First-principles data

CaAuAl (space group P4/nmm), (100) surface, 15.0 Å film by PBEsol (remark: doubtful) -> DOS within ~0.2 eV of EF 0.596 states/eV per atom
Co2Ni2Cu (space group P-3m1) by PBEsol -> calculated band gap 0.00 eV
L12 Ni3Al, point defect Fe_Al, Fe doping level: 12.5% by PBEsol -> DOS within ~0.4 eV of EF 0.920 states/eV per atom, spin polarization near EF -22.81 %, cell spin magnetic moment 9.479 μ_B, maximum spin magnetic moment on a single atom 2.819 μ_B
BaSc2O4 (space group I41/amd), point defect Br_O, 1-in-16 replacement by mBEEF -> cell spin magnetic moment 0.999 μ_B, maximum spin magnetic moment on a single atom 0.305 μ_B
Y2ScAlO6 (space group P21/c) by PBEsol -> electron effective mass 1.26 m_0
YbPtSb (space group F-43m), (110) surface, 9.2 Å slab by PBEsol -> DOS within ~0.2 eV of EF 5.151 states/eV per atom
Ba3MgY3Se8 (space group R-3m), neutral point defect V_Ba, pure-element reservoirs, 30-atom supercell by r2SCAN -> energy of formation 2.31 eV
MgY2Sc (space group P4mm), neutral point defect Mg_i, 32-atom supercell by HISS -> DOS within ~0.4 eV of EF 0.915 states/eV per atom
Ir6NiGa5, (001) film, approximately 13 Å thick, {110} in cubic notation, with indium replacing the outermost gallium by LDA (remark: doubtful) -> E_vac − EF 4.83 eV
TaW6 (space group R-3), (10-10) surface, 6.8 Å slab by r2SCAN -> DOS within ~0.2 eV of EF 0.814 states/eV per atom
FeW3 (space group Fm-3m), (110) surface, 6.5 Å slab by PBEsol -> mean NN distance 2.605 Å, geometric slab thickness excluding atomic radii 4.280 Å, minimum distance between any two atoms 2.577 Å
Ti3Ir2NiGa3 (space group P-62m) by PBEsol -> DOS within ~0.4 eV of EF 0.489 states/eV per atom, Voigt–Reuss–Hill shear modulus 93.22 GPa, Young's modulus (Voigt–Reuss–Hill average) 240.3 GPa, elastic stiffness coefficient c11 325.2 GPa, elastic stiffness coefficient c12 143.3 GPa, elastic stiffness coefficient c13 127.8 GPa
Ca2ZnGa3Al4 (space group P-4m2), neutral point defect Ga_i, pure-element reservoirs, 30-atom supercell by HSE06 (remark: doubtful: it includes the strain energy of another functional's geometry) -> energy of formation 2.44 eV
La5PAs4 (space group Immm), (100) surface, 4.3 Å slab by HSE06 (remark: doubtful: it includes the strain energy of another functional's geometry) -> surface energy per unit area 0.98 J/m2
CaMgCu (space group P4/nmm), (100) surface, 8.5 Å film by HSE06 (remark: doubtful: it includes the strain energy of another functional's geometry) -> surface energy per unit area 0.70 J/m2
SrPdGa2 (space group R-3m), (11-20) surface, 4.3 Å slab by r2SCAN -> calculated band gap 0.00 eV
Sr2Mg4Sn3Ge (space group C222), point defect As_Sn (4-fold site), 1-in-9 replacement by MS-B86bl (remark: doubtful: it includes the strain energy of another functional's geometry) -> substitution energy -0.68 eV
Ca2RhIn3 (space group P63/mmc), (10-10) surface, 10.2 Å slab by HSE06 -> E_vac − EF 3.20 eV
Ga2TaSbO8 (space group Cmmm) by RS-DDH -> calculated largest gap near EF 3.951 eV, calculated electronic gap between occupied and empty levels 3.951 eV
CdHgSTe (space group Pm), neutral Hg-on-Cd antisite (next to 2 S and 2 Te), 24-atom cell by HSEsol+SOC -> calculated electronic gap between occupied and empty levels 0.163 eV
Cu2InGaO4 (space group P-3m1), neutral point defect V_Cu, pure-element reservoirs, 32-atom supercell by LDA (remark: doubtful: it includes the strain energy of another functional's geometry) -> energy of formation 1.41 eV
Pt5Se9Te (space group P3m1), neutral Se vacancy (site 3 of 9), 45-atom cell by HSE06+D3(BJ) -> DOS within ~0.4 eV of EF 0.157 states/eV per atom
MgInAlTe4 (space group I-4), point defect Cd_In, 1-in-5 replacement by TASK -> calculated largest gap near EF 2.204 eV, calculated electronic gap between occupied and empty levels 0.000 eV
gamma-MoC (space group P-6m2), In substituting for Mo, 1 in 18 by PET-OMat-S (machine-learned potential) -> substitution energy 4.71 eV